Task: estimate the transition-state theory on r2SCAN+rVV10 (no better than guessing on published processes) result for the initial uptake of MoCl5 after the inhibitor trimethylamine (100 Pa; a layer with a one-molecule gap in each cell wherever it stays) on bare Mo(110) versus amorphous Si3N4 with 4.3 NH2 and 4.3 NH per nm² (precursor at 10 Pa) (remark: this method missed its lab check on sticking probabilities; first steps on ideal surfaces, not a film's selectivity; one patch of a glass that a learned potential made; the slab has a lower form; this approach missed its lab check on selectivity; uptake on Mo(110) may be too high; uptake on Si3N4 may be too high).
Answer: log10 of the uptake selectivity for Mo(110) over Si3N4 (ratio of rates) at 250 °C 0.0, log10 of the uptake selectivity for Mo(110) over Si3N4 (ratio of rates) at 400 °C 0.1 and log10 of the uptake selectivity for Mo(110) over Si3N4 (ratio of rates) at 550 °C 0.5